First-principles data

* Al2 As1 P1 in No. 115, with the lattice vectors of Ga<sub>2</sub>PAs: GFN1-xTB (tight binding) C44 36.43 GPa, Poisson's ratio (Hill) 0.232, isotropic aggregate V<sub>P</sub> 5.450 km/s, polycrystalline transverse sound velocity 3.219 km/s, Debye temperature from elastic constants 372.4 K
* Si7 Sn1 in No. 121: GFN1-xTB (tight binding) C44 51.74 GPa, Poisson's ratio (Hill) 0.291, hardness (Vickers, empirical estimate) 6.305 GPa, isotropic aggregate V<sub>P</sub> 7.043 km/s, polycrystalline transverse sound velocity 3.824 km/s, Debye temperature from elastic constants 447.2 K
* Co2 Ti2 Zr1 in No. 139: MACE-MPA-0 (machine-learned potential) (remark: doubtful: it relaxed to a cell whose proportions differ from the given one's by over 8%) C44 31.82 GPa, Poisson's ratio (Hill) 0.406, isotropic aggregate V<sub>P</sub> 5.223 km/s, polycrystalline transverse sound velocity 2.080 km/s, Debye temperature from elastic constants 279.8 K
* In3AlO6 in R3: SevenNet-0 (machine-learned potential) C44 59.85 GPa, Poisson's ratio (Hill) 0.323, isotropic aggregate V<sub>P</sub> 6.167 km/s, polycrystalline transverse sound velocity 3.151 km/s, Debye temperature from elastic constants 458.9 K